Simulation summary

r²SCAN predicts that CuRh₂Y₃ (space group P4/mmm) has an electric field gradient V_zz at Rh of 0.47 ×10²¹ V/m², a quadrupole asymmetry parameter for rhodium of 0.00, an electric field gradient V_zz at Cu of 0.70 ×10²¹ V/m², a quadrupole asymmetry parameter for copper of 0.00, a Cu quadrupolar coupling constant C_Q (absolute value) of 3.72 MHz and a highest NQR transition frequency for Cu of 1.86 MHz. r²SCAN gives Ga₄SrS₇ (space group Pmn2₁) an incompressibility of 23 GPa. r²SCAN predicts that PtCaBaSi₃ (space group Fmmm) has an elastic constant C44 of 20.2 GPa, an elastic constant C55 of 50.8 GPa and an elastic constant C66 of 32.3 GPa. r²SCAN predicts that Cu5ZnAl (space group Cmcm) has a reflectivity (450 nm) of 49 %, a reflectivity (550 nm) of 72 %, a reflectivity (633 nm) of 79 % and a reflectivity (650 nm) of 80 %.